First-principles data

We ran DFT-PBEsol on the neutral Xe interstitial in calcium scandium antimonide CaScSb [P4/nmm] (cell size N_atoms = 24) and found that its near-Fermi-level density of states (DOS, window half-width ≈ 0.4 eV) is 0.955 states/eV per atom.
We ran DFT (r2SCAN) on a (010)-oriented ordered Hg₀.₄Zn₀.₆S₀.₄Te₀.₆ surface [Imm2] (4.2-Å-thick slab) and found that its mean nearest-neighbour distance is 2.462 Å, its vertical distance between the film's topmost and bottommost nuclei is 3.650 Å and its shortest interatomic distance is 2.233 Å.